Calculated properties

InAlN2 (P3m1), (11-20) surface, 9.9 Å film | HSE06@PBE | electron affinity 4.0 eV
tetragonal ZrO2(1 0 0) surface, 9.0 Å film | PBE0@PBE | electron affinity 1.0 eV; vs experiment: ZrO2 (phase not stated): electron affinity = 2.5 eV
InGaSe2 (P-3m1), freestanding sheet, 1 layer | PBE+D3(BJ) (remark: doubtful) | electron affinity 4.2 eV
Pt4Se3S5, freestanding sheet | PBE (remark: doubtful) | electron affinity 4.4 eV
chalcopyrite CdSnAs2(1 1 0) surface, 8.7 Å film | HSE06+D3(BJ) | electron affinity 4.1 eV; vs experiment: CdSnAs2 (I-42d): electron affinity = 4.9 eV
ZrSn3S8 (P2/m), sheet, 1 layer | LDA | electron affinity 6.2 eV
GeBiSbTe4 (R3m), freestanding sheet, 2 layers | optB88-vdW (remark: doubtful) | electron affinity 4.2 eV
BaTe3(1 0 0) surface (P-421m), 11.9 Å film | PBEsol | electron affinity 4.0 eV